Simulation summary

compound; symmetry; system; functional; result
Nb2Pd; C2/m, No. 12; -; DFT-PBEsol; electronic density of states near the Fermi level (within about 0.4 eV) 0.754 states/eV per atom
B2 CoAl; -; -; DFT (LDA); electronic density of states near the Fermi level (within about 0.4 eV) 0.483 states/eV per atom
Pt5Se6Te4; P3m1, No. 156; P = 1.5 GPa; HSE06+D3(BJ); electronic density of states near the Fermi level (within about 0.4 eV) 0.240 states/eV per atom
Sr2MgGa7; C222, No. 21; -; HSE12s; electronic density of states near the Fermi level (within about 0.4 eV) 0.244 states/eV per atom
Zr4AsP; Imma; -; DFT-PBEsol; "electronic density of states near the Fermi level (within about 0.4 eV) 0.589 states/eV per atom; modulus of rigidity (Hill average) 60.74 GPa; Young's modulus E in the Hill approximation 159.2 GPa; highest zone-center phonon frequency of the computed cell 319.0 cm⁻¹; alloy formation enthalpy from the P4/nmm parent compounds Zr2As and Zr2P 6.784 meV atom⁻¹; Poisson's ratio (Hill) 0.311"
EuLaZnIn; Imm2, No. 44; -; DFT-r2SCAN; "electronic density of states near the Fermi level (within about 0.4 eV) 1.682 states/eV per atom; spin polarization ratio near the Fermi energy 68.32 %; highest zone-center phonon frequency of the computed cell 118.6 cm⁻¹; maximum site-projected spin moment 6.952 μ_B"
Cd3In3Bi3SeS2; Cm, No. 8; -; DFT-r2SCAN; electronic density of states near the Fermi level (within about 0.4 eV) 0.076 states/eV per atom
TiBrCl2; P1; -; rVV10; "electronic density of states near the Fermi level (within about 0.4 eV) 0.587 states/eV per atom; spin polarization ratio near the Fermi energy 87.22 %; highest zone-center phonon frequency of the computed cell 347.4 cm⁻¹; maximum site-projected spin moment 0.815 μ_B"
In3BiPt; Cm, No. 8; -; r2SCAN+SOC; electronic density of states near the Fermi level (within about 0.4 eV) 0.409 states/eV per atom
LuCoC; P42/mmc; -; BEEF-vdW; "electronic density of states near the Fermi level (within about 0.4 eV) 0.638 states/eV per atom; spin polarization ratio near the Fermi energy -27.15 %; maximum site-projected spin moment 0.499 μ_B"
BaZn2AgGa; I4mm, No. 107; -; r2SCAN+D3(BJ); "electronic density of states near the Fermi level (within about 0.4 eV) 0.474 states/eV per atom; alloy formation enthalpy from the I4mm parent compounds BaZn3Ga and BaAg3Ga -4.759 meV atom⁻¹"
NaLi2S9; Imm2, No. 44; -; DFT (LDA); electronic density of states near the Fermi level (within about 0.4 eV) 0.242 states/eV per atom